Simulation summary

Task: estimate the PBEsol result for Co2Pd2Pt3 in C2/m (ferromagnetic order).
Answer: density of states N(E) averaged over approximately EF ± 0.4 eV 1.146 states/eV per atom, spin polarization around the Fermi energy -40.51 % and maximum spin magnetic moment on a single atom 2.000 μ_B

Task: estimate the HSE06 result for Ag5Mn3 in P2/m.
Answer: density of states N(E) averaged over approximately EF ± 0.4 eV 0.287 states/eV per atom and maximum spin magnetic moment on a single atom 4.524 μ_B

Task: estimate the AM05 result for BiCo2F9 in P321.
Answer: density of states N(E) averaged over approximately EF ± 0.4 eV 0.583 states/eV per atom, spin polarization around the Fermi energy -75.36 % and maximum spin magnetic moment on a single atom 2.985 μ_B

Q: What does r2SCAN give for AsNb in Cmcm?
A: The density of states N(E) averaged over approximately EF ± 0.4 eV is 0.480 states/eV per atom, the Voigt–Reuss–Hill shear modulus is 97.39 GPa, the Young's modulus (Voigt–Reuss–Hill average) is 244.6 GPa, the Poisson's ratio (Voigt–Reuss–Hill average) is 0.256, the longitudinal wave speed cL in a polycrystal is 6.052 km/s and the transverse elastic wave velocity in the polycrystal is 3.467 km/s.

Q: What does r2SCAN give for W5Ge3 in I4/mcm (-2% biaxial strain in the (001) plane)?
A: The density of states N(E) averaged over approximately EF ± 0.4 eV is 0.603 states/eV per atom, the strain-induced change in total energy is 18.75 meV atom⁻¹ and the average in-plane stress (tensile positive) is -9.534 GPa.

Q: What does r2SCAN+rVV10 give for SSnTe in Pm (Pm ordered phase, 63% dissimilar pairs) (remark: doubtful: a label or description may not fit the structure that was computed)?
A: The density of states N(E) averaged over approximately EF ± 0.4 eV is 0.169 states/eV per atom and the total-energy difference E − E(ordered Aem2) is -59.90 meV atom⁻¹.

Task: estimate the r2SCAN result for La2SbSe in Fd-3m (biaxially strained by +2.4% in the (001) plane).
Answer: density of states N(E) averaged over approximately EF ± 0.4 eV 0.474 states/eV per atom, strain-induced change in total energy 16.80 meV atom⁻¹ and average in-plane stress (tensile positive) 3.343 GPa

Q: What does TM give for Ti10PdPt in C2/m?
A: The density of states N(E) averaged over approximately EF ± 0.4 eV is 1.393 states/eV per atom.

Q: What does N12 give for VRh in Pmma (on the lattice of TaRh)?
A: The density of states N(E) averaged over approximately EF ± 0.4 eV is 1.445 states/eV per atom.

Task: estimate the LDA result for HfSb2 in Pnma.
Answer: density of states N(E) averaged over approximately EF ± 0.4 eV 0.240 states/eV per atom

Q: What does PBEsol give for Ti3TaAl2N2 in P-3m1 (-0.5% uniaxial strain along [11-20])?
A: The density of states N(E) averaged over approximately EF ± 0.4 eV is 0.389 states/eV per atom, the strain-induced change in total energy is 0.311 meV atom⁻¹ and the axial stress under uniaxial loading (tensile positive) is -1.461 GPa.

Task: estimate the r2SCAN result for La2SbTe in Fd-3m.
Answer: density of states N(E) averaged over approximately EF ± 0.4 eV 0.430 states/eV per atom

Q: What does LDA give for Ge2NbO8Zr in P-42m?
A: The density of states N(E) averaged over approximately EF ± 0.4 eV is 0.155 states/eV per atom.

Q: What does r2SCAN give for Au2CrNi in I-4m2 (uniaxially strained by -3.6% along [110], zero transverse strain)?
A: The density of states N(E) averaged over approximately EF ± 0.4 eV is 0.783 states/eV per atom and the maximum spin magnetic moment on a single atom is 3.543 μ_B.

Task: estimate the LDA (VWN) result for NiSe2 in Pa-3.
Answer: density of states N(E) averaged over approximately EF ± 0.4 eV 0.635 states/eV per atom

Q: What does PBEsol give for MoO2 in Pa-3 (shear strain of +1.2% between the [001] and [110] directions)?
A: The density of states N(E) averaged over approximately EF ± 0.4 eV is 0.487 states/eV per atom, the spin polarization around the Fermi energy is 23.89 %, the maximum spin magnetic moment on a single atom is 1.676 μ_B, the strain-induced change in total energy is 0.570 meV atom⁻¹ and the shear stress σs is 1.486 GPa.

Task: estimate the rVV10 result for Nb3S4Se4Ti in P3m1.
Answer: density of states N(E) averaged over approximately EF ± 0.4 eV 0.580 states/eV per atom, spin polarization around the Fermi energy -5.79 % and maximum spin magnetic moment on a single atom 0.320 μ_B

Task: estimate the LDA result for Co4CuMnSn2 in P4/mmm (biaxially strained by -0.75% in the (001) plane).
Answer: density of states N(E) averaged over approximately EF ± 0.4 eV 1.083 states/eV per atom, spin polarization around the Fermi energy -11.69 % and maximum spin magnetic moment on a single atom 2.792 μ_B

Task: estimate the vdW-DF-cx result for CdO6Sn3Zn2 in Cmm2.
Answer: density of states N(E) averaged over approximately EF ± 0.4 eV 0.156 states/eV per atom

Q: What does HSE06 give for Hf5SnSi2 in I4/mcm?
A: The density of states N(E) averaged over approximately EF ± 0.4 eV is 0.692 states/eV per atom.

Q: What does LDA give for C8H6N2O2Te4 in P-1 (4 GPa)?
A: The density of states N(E) averaged over approximately EF ± 0.4 eV is 0.056 states/eV per atom.

Q: What does r2SCAN give for CuNiO2 in C2/m (++− spin pattern)?
A: The density of states N(E) averaged over approximately EF ± 0.4 eV is 0.391 states/eV per atom, the spin polarization around the Fermi energy is 7.49 %, the maximum spin magnetic moment on a single atom is 1.527 μ_B and the energy relative to the FM-initialized state is 228.1 meV per Ni atom.

Task: estimate the PBEsol result for Ti3Co2Ni in C2/c.
Answer: density of states N(E) averaged over approximately EF ± 0.4 eV 0.741 states/eV per atom

Q: What does r2SCAN+D3(BJ) give for Au2H8Sn in P-1 ([100] axis strained uniaxially by -0.8%) (remark: doubtful: the average over energy may be far from the value at the Fermi level itself, and can even change the other way)?
A: The density of states N(E) averaged over approximately EF ± 0.4 eV is 0.035 states/eV per atom.